Crystal & Functional & Remark & Result & experiment \\
\hline
cubic Mo3Ge(110)/pyrochlore Bi2Ir2O7(110), coincidence cell 3 & r2SCAN+rVV10 & - & W_sep 4.05 J/m^2; shortest interatomic distance across the interface 1.98 angstrom; work function difference (Mo3Ge minus Bi2Ir2O7) -0.524 eV & - \\
cubic GaSb(110)/orthorhombic GeSe(001) & r2SCAN+rVV10 & - & W_sep 0.384 J/m^2; shortest interatomic distance across the interface 2.49 angstrom; interfacial dipole -0.0790 eV & - \\
orthorhombic Ag3Sn(001)/tetragonal Y2BiO2(001) & r2SCAN+rVV10 & - & W_sep 2.29 J/m^2; shortest interatomic distance across the interface 2.88 angstrom; work function difference (Ag3Sn minus Y2BiO2) 0.361 eV & - \\
hexagonal SrAgP(0001)/rhombohedral InGaZnO4(11-20) & r2SCAN+rVV10 & - & W_sep 1.25 J/m^2; shortest interatomic distance across the interface 2.33 angstrom; interfacial dipole -2.41 eV & - \\
cubic Na2S(111)/rhombohedral NaLuS2(10-14), coincidence cell 2 & r2SCAN+rVV10 & - & W_sep 0.463 J/m^2; shortest interatomic distance across the interface 2.66 angstrom; interfacial dipole -1.51 eV & - \\
cubic Laves phase ScNi2(110)/cubic Laves phase YNi2(110), coincidence cell 3 & r2SCAN+rVV10 & - & W_sep 4.37 J/m^2; shortest interatomic distance across the interface 2.45 angstrom; work function difference (ScNi2 minus YNi2) 0.961 eV & - \\
P6/mmm SrAg5(0001) on Fm-3m Au(111) & r2SCAN+rVV10 & - & W_sep 2.31 J/m^2; shortest interatomic distance across the interface 2.82 angstrom; work function difference (SrAg5 minus Au) -1.53 eV & - \\
corundum-type Al2O3(01−12)–Ni(111) interface & r2SCAN+rVV10 & this method failed a lab check: a work of adhesion's change between two substrates & W_sep 1.58 J/m^2; metal–substrate work of adhesion Wa (not exceeding 2σ_metal) 1.58 J/m^2; equilibrium wetting angle θeq 111 deg & Ni on Al2O3: work of adhesion 0.518 J/m² (polycrystal, solid metal, sintered at 1400 C in Ar) \\
orthorhombic ZrGe2(021)/ZrSi2-type HfGe2(021) & r2SCAN+rVV10 & - & W_sep 2.70 J/m^2; shortest interatomic distance across the interface 2.55 angstrom; work function difference (ZrGe2 minus HfGe2) 0.000284 eV & - \\
TiSi2(111) [Fddd]/tetragonal TiAl3(001) & r2SCAN+rVV10 & - & W_sep 3.01 J/m^2; shortest interatomic distance across the interface 2.36 angstrom; work function difference (TiSi2 minus TiAl3) 0.240 eV & - \\
rocksaline MgMoN2(0001)/tetragonal Sr4As2O(001) & r2SCAN+rVV10 & - & W_sep 1.77 J/m^2; shortest interatomic distance across the interface 2.46 angstrom; interfacial dipole 1.01 eV & - \\
F-43m YNiSb(110) on P42/nmc HfO2(100) & r2SCAN+rVV10 & - & W_sep 1.48 J/m^2; shortest interatomic distance across the interface 2.16 angstrom; interfacial dipole 0.323 eV & - \\